LaRhIn₅ intermetallic in #123; LDA; mean atomic volume: 22.7 Å3/atom
Cd7Sn in Fm-3m; MACE-MPA-0 (machine-learned potential); elastic constant C11: 51.72 GPa; elastic constant C12: 31.79 GPa; elastic constant C44: -1.72 GPa
Mg₂Cd₄ZnTe₇ (magnesium cadmium zinc telluride) in #160; HSE12s; calculated lowest direct bandgap: 1.883 eV
FrInO2 in I-42d, +2% uniaxial strain along [100]; DD-r²SCANH; calculated energy gap: 4.20 eV
Mg2CdZnTe2Se2 in Pmm2; PBEsol; frequency of the lowest Γ-point optical mode (negative values denote imaginary frequencies): 38.17 cm⁻¹
LuTaS₄ (lutetium tantalum sulfide) in #13; HSE03; electron effective mass: 1.13 mₑ
ordered ZrPtSTe₂.₅Se₀.₅ in #8; HSE06+D3(BJ); calculated energy gap: 0.00 eV
Cu₂CdSiSeSTe₂ in #1; LDA; electron effective mass: 0.08 mₑ
Cs3Sc2AlSb3H3 in R3; r²SCAN; formation enthalpy: -0.57 eV per atom
CaNi₂PtAl₂ intermetallic in #65; LDA; density of states within about 0.4 eV of the Fermi energy: 0.394 states/eV per atom; enthalpy of mixing ΔH_mix from the P6/mmm end members CaNi₃Al₂ and CaPt₃Al₂: -41.91 meV per atom
Pt₃Te₂ (platinum telluride) in #155; r²SCAN; basal-plane ρ_e-ph at room temperature: 20.60 micro-ohm cm; c-axis electron-phonon resistivity at room temperature: 22.72 micro-ohm cm; electron-phonon coupling constant λ: 0.264; electron MFP at room temperature: 11.31 nm
Zr₃Rh intermetallic in #223; r²SCAN; crystallographic density D_x: 7.850 g/cc; mean nearest-neighbor separation: 2.791 angstrom; a-axis length: 5.421 angstrom; average distance from the Zr site to its 14 nearest neighbors: 3.150 angstrom [measured: Zr3Rh (amorphous): density 7.5 g/cm³ (melt-spun metallic glass, nominal composition)]
Ag2Zn2In2Se3S3 in P1; PBEsol (remark: doubtful: it relaxed to a cell whose proportions differ from the given one's by over 8%); transverse sound velocity v_t of the polycrystalline aggregate: 1.912 km s⁻¹; elastic Debye temperature θ_D: 222.8 K
PdRh2Zn in I-4m2; SCAN+rVV10; mean atomic volume: 13.6 Å3/atom
NbWTiC₃ (niobium tungsten titanium carbide) in #38; PBEsol (remark: without LO-TO splitting); top zone-centre optical mode: 614 cm⁻¹
TlAlS₂ (thallium aluminum sulfide) in #119; HSE06; crystallographic density D_x: 5.282 g/cc; mean nearest-neighbor separation: 2.543 angstrom; a-axis length: 3.664 angstrom; c lattice constant: 13.84 angstrom; average distance from the Tl site to its 16 nearest neighbors: 3.565 angstrom
ordered Mg₀.₂Cd₀.₈O in #87, +1% biaxial strain in the (100) plane; SevenNet-0 (machine-learned potential); frequency of the lowest Γ-point optical mode (negative values denote imaginary frequencies): -52.14 cm⁻¹
ordered Ga₀.₅Al₀.₅N in #59, +1.5% shear strain between [010] and [001]; HSE06; calculated energy gap: 3.51 eV
monoclinic nickel diphosphide in #15; PBEsol+DMFT; highest long-lived on-site d-electron moment in the paramagnetic (PM) phase: 0.000 μ_B; maximum short-time (τ = 0) d-shell moment: 0.951 μ_B
Al₄ZnGa intermetallic in #123; PBEsol; electrical resistivity at 300 K: 4.4 micro-ohm cm
MoGaN₂ (molybdenum gallium nitride) in #156; PBEsol; mean atomic volume: 11.5 Å3/atom
InGaAl2O6 in R3m; MACE-MPA-0 (machine-learned potential) (remark: without LO-TO splitting); top zone-centre optical mode: 664 cm⁻¹
MgScCu₃Ag intermetallic in #160; r²SCAN+SOC; formation enthalpy: -0.17 eV per atom
CoSc₃N (cobalt scandium nitride) in #221; HSE06; B_0: 113 GPa